Simulation summary

BInN2 (space group No. 115) | DFT (LDA) | lowest optical phonon frequency at Γ (imaginary shown as negative): 253.4 cm^-1
L10 PdZn (space group P4/mmm), +0.8% uniaxial strain along [001] | rVV10 | lowest optical phonon frequency at Γ (imaginary shown as negative): 158.3 cm^-1
ordered Mg0.5Zn0.5Cl2 (space group No. 12), under biaxial strain of -1.6% in the (100) plane | MACE-MPA-0+D3(BJ) (machine-learned potential) | lowest optical phonon frequency at Γ (imaginary shown as negative): 92.30 cm^-1
BN (space group P-6m2), +1% biaxial strain in the (0001) plane | r²SCAN+rVV10 | lowest optical phonon frequency at Γ (imaginary shown as negative): 56.40 cm^-1
AlInN3Sc (space group No. 156), under biaxial strain of +0.5% in the (0001) plane | DFT (PBEsol) | lowest optical phonon frequency at Γ (imaginary shown as negative): 131.0 cm^-1 | one-third of the trace of the high-frequency dielectric tensor: 8.259 | n∞ (orientational average): 2.874 | ne − no: -0.014
δ′-Al3Li, [001], [110] shear strain component = +6.75% | rev-vdW-DF2 | lowest optical phonon frequency at Γ (imaginary shown as negative): 184.4 cm^-1
PbSnSeTe (space group R3m), at 2 GPa | PET-OMAD-S (machine-learned potential) | lowest optical phonon frequency at Γ (imaginary shown as negative): 58.11 cm^-1
CaHf2O6Sn (space group No. 38) | SevenNet-l3i5 (machine-learned potential) | lowest optical phonon frequency at Γ (imaginary shown as negative): -104.8 cm^-1
AlN3Sc2 (space group No. 164) | DFT (PBE) | lowest optical phonon frequency at Γ (imaginary shown as negative): 176.8 cm^-1
ordered Sn0.2Si0.8C (space group No. 160) | PET-MAD-S 1.6 (machine-learned potential) | lowest optical phonon frequency at Γ (imaginary shown as negative): 102.9 cm^-1
CuAu-I-type GaSb0.5As0.5, biaxially strained by +1.6% in the (100) plane, cell otherwise fixed | optB88-vdW | lowest optical phonon frequency at Γ (imaginary shown as negative): 70.21 cm^-1
tetragonal LiO2Y | DFT (PBEsol) (remark: doubtful) | lowest optical phonon frequency at Γ (imaginary shown as negative): 50.64 cm^-1
CuPt-ordered GaP0.5As0.5 | SevenNet-l3i5 (machine-learned potential) | lowest optical phonon frequency at Γ (imaginary shown as negative): 74.04 cm^-1
CaClF (space group No. 194) | DFT (PBE) | lowest optical phonon frequency at Γ (imaginary shown as negative): 36.29 cm^-1 | one-third of the trace of the high-frequency dielectric tensor: 2.911 | n∞ (orientational average): 1.706 | ne − no: -0.013 [lab value: CaClF (rorisite, P4/nmm): refractive index = 1.635 (at 589 nm, along c)]
ordered NaCl0.8Br0.2 (space group No. 166), under biaxial strain of -0.75% in the (0001) plane | DFT (PBEsol) | lowest optical phonon frequency at Γ (imaginary shown as negative): 46.25 cm^-1 | one-third of the trace of the high-frequency dielectric tensor: 2.660 | n∞ (orientational average): 1.631 | ne − no: -0.004
Al2BaO6Zr (space group No. 155) | DFT (r2SCAN) | lowest optical phonon frequency at Γ (imaginary shown as negative): -232.0 cm^-1
Be3HgS2Se2 (space group No. 25) | DFT (PBEsol) | lowest optical phonon frequency at Γ (imaginary shown as negative): 33.73 cm^-1
Se (space group P3121), -2.4% biaxial strain in the (0001) plane | PBE+D3(BJ) | lowest optical phonon frequency at Γ (imaginary shown as negative): 132.1 cm^-1
CaSnZr2O6 (space group P4/mmm) | DFT (PBEsol) | lowest optical phonon frequency at Γ (imaginary shown as negative): -181.6 cm^-1 | one-third of the trace of the high-frequency dielectric tensor: 6.058
SeZn (space group No. 181) | DFT (LDA) | lowest optical phonon frequency at Γ (imaginary shown as negative): 53.16 cm^-1
B2 AuMg (space group No. 221), +2.4% [001] uniaxial strain | PET-OMat-S (machine-learned potential) | lowest optical phonon frequency at Γ (imaginary shown as negative): 184.5 cm^-1
beta-O2Pb (space group No. 136) | PET-MAD-S 1.6 (machine-learned potential) | lowest optical phonon frequency at Γ (imaginary shown as negative): 29.06 cm^-1
MoSe2, sheet, +2% uniaxial strain in its plane, at right angles to a shortest lattice vector, other dimensions held | GFN1-xTB (tight binding) | lowest optical phonon frequency at Γ (imaginary shown as negative): 136.6 cm^-1
La2Pd2SnZn (space group No. 7) | PET-OMAD-S (machine-learned potential) | lowest optical phonon frequency at Γ (imaginary shown as negative): 47.41 cm^-1